Calculations on a vacancy of O next to a vacancy of O in θ-Al2O3 [C2/m] (charge +1, spin 1/2, on the O site with 3 Al at a mean 1.83 Å and the O site with 3 Al at a mean 1.79 Å, about C1 symmetry, nucleus: Al with 2 O at 1.78 to 1.81 Å, with the most spin) with PBEsol on HSE06 geometries (remark: this charge is never the stable one; the isotropic part lacks core polarization) yield an isotropic ²⁷Al hyperfine coupling a of 30.4 MHz and an axial ²⁷Al hyperfine coupling b (A∥ = a + 2b) of 25.6 MHz.
With PBEsol on HSE06 geometries, we obtain for a Hg<sub>Al</sub> center in aluminum nitride (AlN) (charge +1, spin 1, about Cs symmetry, nucleus: Al with 4 N at 1.87 to 1.89 Å, 1.89 Å from the atom with the most spin, mean of 2 alike) (remark: the isotropic part lacks core polarization) an isotropic ²⁷Al hyperfine coupling a of -8.92 MHz and an axial ²⁷Al hyperfine coupling b (A∥ = a + 2b) of 0.32 MHz.